Simulation summary

[r2SCAN+rVV10 with HSE06 band edges] ordered InAs0.75P0.25 [Pmm2], interstitial arsenic (As(i)) (remark: further charges may be stable): (+1/+3) defect level above the top of the valence band = 0.04 eV, (+1/+3) defect level below the bottom of the conduction band = 0.59 eV
[DFT (r2SCAN)] eta-carbide Mo6Co6C, neutral cobalt vacancy (V(Co)), Wyckoff position 32e at (0.21, 0.21, 0.21), Co-rich limit: unrelaxed formation energy E_f = 1.84 eV, ΔM_tot = -1.8 μB
[DFT (r2SCAN)] YAgSn(10-12) [P63mc], top layer Ag, then Sn and 2 Y and, on the other side, top layer Sn, then Ag and 2 Y: mean surface energy γ = 1.12 J/m^2, mean surface stress (f_xx + f_yy)/2 (tension positive) = 0.9 N/m
[DFT (r2SCAN)] RbZnBe3F9 [P-6c2], neutral rubidium vacancy (V(Rb)), μ_Rb at the Rb-rich limit: formation enthalpy = 7.40 eV
[DFT (r2SCAN)] LaAl(1 0 0) [Cmcm], top layer La, then 2 Al: change in distance of the outermost La atoms from the slab midplane on relaxation = -0.09 Å
[hybrid DFT (HSE06)] BaZn2O3 [Immm], (010) surface, ending in BaZn2O3 over BaZn2O3, from the bulk band edges: CBM depth below vacuum = 1.98 eV
[hybrid DFT (HSE06)] Cs2GeCl6(1 1 1) [Fm-3m], top layer Cs, then 3 Cl, from the bulk band edges: ionization potential (IP) = 7.41 eV
[r2SCAN+rVV10] Ag2CdSnSe2S2 [Fmm2]: volume per atom = 25.8 Å³ per atom
[r2SCAN with HSE06 band edges] CuHg2InS4 [Pmn21], Co on Cu's site, in the growth that favours it most (remark: further charges may be stable): ΔH_f (E_F = E_VBM + E_g/2) = -0.01 eV
[r2SCAN+rVV10] PdAsTe4 [P2/m]: layer thickness d (between outermost atomic centres) = 3.33 Å, centre-to-centre layer separation in the crystal = 6.09 Å, minimum interatomic separation between neighbouring layers = 3.42 Å
[DFT (r2SCAN)] CrB-type YGe, dilute La solute (remark: it replaces Y): ΔH_sol at saturation = 0.31 eV, volume change of the host lattice = 9.1 Å³ per solute atom
[r2SCAN+rVV10 with HSE06 band edges] Ag2InAlTe4 [I-4], Ag on In's site, in the growth that favours it most (remark: further charges may be stable): defect formation energy ΔH_D,q (q = -1, E_F = E_V) = 1.33 eV, defect formation energy ΔH_D,q (q = -2, E_F = E_V) = 2.22 eV